* CaNiF6 (space group R-3), +2.4% biaxial strain in the (11-20) plane: PBEsol+U volume 12.6 Å³/atom
* NbIr2 (space group Cmcm): DFT-PBEsol volume 15.0 Å³/atom
* CSi4 (space group I41/amd): r2SCAN+SOC volume 15.8 Å³/atom
* CsCl3 (space group R-3m): PET-OMat-S (machine-learned potential) volume 51.2 Å³/atom